Computed values

At the one-shot HSE06 on r2SCAN+rVV10 orbitals and geometries level, a t-Hf$_{0.5}$Zr$_{0.5}$O$_2$ (101) slab in vacuum (P42/nmc, 5 cation layers) (top and bottom each with 2 replacement(s) of one O by 2 F per 45 Å² cell, alternating atomic layers of Hf and Zr, (hkl) in the 3.6 × 3.6 × 5.2 Å setting) (remark: this method missed its lab check; the k-mesh can miss a band edge) shows an ionisation energy (from the bulk band edge, face with the higher vacuum level) of 9.88 eV and an ionisation energy (from the bulk band edge, face with the lower vacuum level) of 9.85 eV.

At the one-shot HSE06 on r2SCAN+rVV10 orbitals and geometries level, an unsupported 3-cation-layer (111) slab cleaved from ferroelectric o-ZrO$_2$ (Pca21) (c as the polar axis, unpassivated) (remark: this method missed its lab check; the k-mesh can miss a band edge) shows an ionisation energy (from the bulk band edge, polarization's positive face) of 7.67 eV and an ionisation energy (from the bulk band edge, polarization's negative face) of 8.44 eV.

According to r2SCAN+rVV10, a free-standing (011) slab of monoclinic (P21/c) HfO$_2$ with 8 cation layers (O-to-N exchange at 3:2, 1× per face per 37 Å² cell) (remark: not checked against measurements; the k-mesh can miss a band edge) has an ionisation energy (mean of both faces) of 5.29 eV, an electron affinity (mean of both faces) of 1.75 eV and a calculated band gap (counting any surface states) of 3.53 eV.

According to r2SCAN+rVV10, free-standing TiO$_2$(001) (α-PbO$_2$-type parent phase, Pbcn, No. 60, thickness of 5 cation layers) (pristine surface, indexed using lattice parameters 4.5, 5.5 and 4.9 Å) (remark: the same calculation in HSE06 missed its lab check; the k-mesh can miss a band edge) has an ionisation energy (from the bulk band edge, mean of both faces) of 7.33 eV.